First-principles data

amorphous In-Zn oxide (In:Zn = 5:1), O atom (bonded to 4 In; 2.75 Å from the defect) at interstitial H (charge -1; as a hydroxyl; nearest metals In at 2.4 Å, Zn at 2.5 Å, In at 2.7 Å, In at 2.9 Å and In at 2.9 Å) / r2SCAN (remark: not checked against measurements; a learned potential made the glass; it may ionize in a larger cell; metals trap two of the electrons, and in HSE06 such forms are almost never as stable as charge +1; without the cell's charged background, about 0.2 eV higher per unit of positive charge; with the core hole its sign may differ) / O 1s binding energy shift in the initial-state approximation, relative to the O mean in the pristine film: -0.06 eV / defect-induced initial-state shift in the O 1s binding energy of the same atom: -0.19 eV
gaseous C(OH), name: hydroxocarbon / binary-encounter-Bethe (BEB) theory on G0W0 levels//ωB97X-D3(BJ) (remark: not checked against measurements) / rate coefficient for ionization by electron impact (Maxwell–Boltzmann distribution, k_BT_e = 2 eV): 1.4e-16 m³/s / rate coefficient for ionization by electron impact (Maxwell–Boltzmann distribution, k_BT_e = 3 eV): 9.1e-16 m³/s / rate coefficient for ionization by electron impact (Maxwell–Boltzmann distribution, k_BT_e = 5 eV): 5.1e-15 m³/s / rate coefficient for ionization by electron impact (Maxwell–Boltzmann distribution, k_BT_e = 10 eV): 2.5e-14 m³/s
amorphous In-Ga-Zn-O (In:Ga:Zn = 2:3:1), In atom (bonded to 6 O; 2.98 Å from the defect) at interstitial H (charge +1; as a hydroxyl; nearest metals Zn at 2.3 Å, Zn at 2.4 Å, Ga at 2.4 Å, Ga at 2.5 Å and In at 3.0 Å) / r2SCAN (remark: not checked against measurements; a learned potential made the glass; without the cell's charged background, about 0.2 eV higher per unit of positive charge; with the core hole its sign may differ) / In 1s binding energy shift in the initial-state approximation, relative to the In mean in the pristine film: 0.18 eV / defect-induced initial-state shift in the In 1s binding energy of the same atom: 0.26 eV
an adlayer of atomic Cl on Al/Cu-terminated θ-CuAl2(101), 1.41 nm² cell / r²SCAN+rVV10//rev-vdW-DF2 (remark: not checked against measurements; the surface itself rearranges) / mean formation energy per adsorbate at 7.1 per nm², against Cl2(g): -2.46 eV / mean formation energy per adsorbate at 8.5 per nm², against Cl2(g): -2.37 eV / mean formation energy per adsorbate at 9.9 per nm², against Cl2(g): -2.31 eV
bond scission in a free PCl2(NiPr2) molecule to form PCl2 and NiPr2 / PBE0-D3(BJ)//ωB97X-D3(BJ) (remark: not checked against measurements) / D_0: 2.95 eV
gas-phase dissociative electron attachment e⁻ + TeMe(NEt2) → TeMe⁻ + NEt2 / PBE0-D3(BJ)//ωB97X-D3(BJ) (remark: not checked against measurements) / Eth (thermochemical, 0 K): -0.01 eV
α-cristobalite SiO2(101) slab bearing 4.9 single silanols (≡Si-OH) per square nanometer of surface, band of the Hf-Cl stretch of Cl bonded to Hf (mixed with the skeletal bend at Ge bonded to four O; the lower in wavenumber of 2 such; one mode per cell) at the reacting site after the step Ge-O-H* + HfCl4 → Ge-O-HfCl3* + HCl (earlier: GeCl4 binds at O-H and loses Cl as HCl, then H2O replaces the grafted group's Cl with OH, releasing HCl (three times)), 1.6 nm² cell / PBEsol (remark: not checked against measurements; the product may have lower forms; less sure, as it couples to atoms that were held; rough, from few k-points) / absolute IR intensity A per cell (E ∥ surface, both directions summed): 17 km/mol
bare Cu2O(111), C atom (bonded to 3 H and Si; one of 2 alike) of intact adsorbed SiMe2(NMe2)2, coverage 0.81 per nm² / PBEsol ΔSCF on r²SCAN+rVV10 geometries (remark: its lab check passed, but had no case like this; another termination may be more stable; the surface is metastable, as it has a lower form) / C 1s BE (vs. E_vac of the adsorbate-free surface, one-point calibration to experiment): 289.73 eV